Calculations on Cr on Zr's site in HfZrO4 in P-1 (an ordered alloy) with r²SCAN with HSE06 band edges (remark: such peaks were too low in GaN; this method missed its lab check on levels) yield a luminescence band maximum for radiative capture of an electron by the defect with charge 0 of 2.46 eV. With r²SCAN with HSE06 band edges, we obtain for interstitial C in rutile MgF2 in P42/mnm (remark: a lower state may be missing; such peaks were too low in GaN) a peak photon energy emitted if hole capture by the -1 charge state is radiative of 5.24 eV. Calculations on Ti on the Si site (TiSi) in alpha-trisilicon tetranitride (6c Wyckoff site, 4 N neighbors, mean distance 1.74 Å) with r²SCAN with HSE06 band edges (remark: may be too deep; such peaks were too low in GaN; this method missed its lab check on levels) yield a peak photon energy emitted if hole capture by the -1 charge state is radiative of 3.45 eV. With r²SCAN with HSE06 band edges, we obtain for O on the Ge site (OGe) in zinc-blende Ge0.5Si0.5 (remark: a less sure level; such peaks were too low in GaN) a peak photon energy emitted if hole capture by the -1 charge state is radiative of 0.52 eV.